Q: What does GGA-PBE give for the neutral N vacancy (next to 6 Ti) in trigonal hafnium titanium nitride (HfTi2N3) [P-3m1] (24-atom supercell)?
A: The density of states within about 0.4 eV of the Fermi level is 0.424 states/eV per atom.

Q: What does GGA-PBEsol give for a neutral C vacancy in Ti3CN2 [C2/m] (30-atom cell)?
A: The density of states within about 0.4 eV of the Fermi level is 0.351 states/eV per atom.

Task: estimate the AM05 result for Cd at the Sn position (site 1 of 2) in orthorhombic Ag-Cu-Sn compound AgCu5Sn2 [Pmm2] (25% Cd substitution).
Answer: density of states within about 0.4 eV of the Fermi level 0.288 states/eV per atom

Q: What does GGA-PBEsol give for Fe substituting for Pt in Pt2Si [I4/mmm] (1 in 16)?
A: The density of states within about 0.4 eV of the Fermi level is 0.281 states/eV per atom.

Q: What does MS2 give for orthorhombic tin germanide (SnGe) [Fmmm]?
A: The density of states within about 0.4 eV of the Fermi level is 0.369 states/eV per atom.

Q: What does GGA-PBE give for a neutral C-on-N antisite defect in rhombohedral Hf2Zr2C3N [R3m] (32-atom supercell)?
A: The density of states within about 0.4 eV of the Fermi level is 0.157 states/eV per atom.

Q: What does revPBE give for fcc Ag?
A: The density of states within about 0.4 eV of the Fermi level is 0.276 states/eV per atom, the Drude plasma energy (mean over directions) is 9.252 eV and the resistivity times mean free path, ρλ (mean over directions) is 8.324 10⁻¹⁶ Ω m².
In experiments on it, the plasma energy is 9.2 eV (optical constants).

Task: estimate the r2SCAN meta-GGA result for hexagonal niobium tungsten molybdenum sulfide (NbWMo2S8) [P-6m2].
Answer: density of states within about 0.4 eV of the Fermi level 0.181 states/eV per atom

Task: estimate the GGA-PBE result for Hf at the Zr position in orthorhombic zirconium titanium silicide (ZrTiSi2) [Pmn21] (25% Hf substitution).
Answer: density of states within about 0.4 eV of the Fermi level 0.378 states/eV per atom

Task: estimate the r2SCAN+rVV10 result for S at the I position in hexagonal MoPI [P63mc] (substituted fraction x = 1/8).
Answer: density of states within about 0.4 eV of the Fermi level 0.253 states/eV per atom

Q: What does optB88-vdW give for Bi substituting for Sn (site 2 of 2) in HfTiSn2S8 [P1] (1 in 4)?
A: The density of states within about 0.4 eV of the Fermi level is 0.210 states/eV per atom.

Task: estimate the GGA-PBE result for monoclinic Sn3Si5C4 [Pm].
Answer: density of states within about 0.4 eV of the Fermi level 0.286 states/eV per atom

Task: estimate the GGA-PBE result for alpha-Ti [P63/mmc].
Answer: density of states within about 0.4 eV of the Fermi level 1.252 states/eV per atom

Task: estimate the WC result for As at the Sb position (next to 6 Cr) in trigonal chromium nickel antimonide (Cr3NiSb4) [P-3m1] (25% As substitution).
Answer: density of states within about 0.4 eV of the Fermi level 0.707 states/eV per atom, spin polarisation near the Fermi level 2.57 %, net spin moment of the cell 7.714 μB and largest spin moment on one atom 2.535 μB

Task: estimate the DFT-LDA result for In substituting for V in MnV [Pm-3m] (1 in 16).
Answer: density of states within about 0.4 eV of the Fermi level 0.591 states/eV per atom

Task: estimate the r2SCAN meta-GGA result for TiGeSi2C2Sn2 [P3m1].
Answer: density of states within about 0.4 eV of the Fermi level 0.296 states/eV per atom, spin polarisation near the Fermi level 33.88 % and largest spin moment on one atom 1.296 μB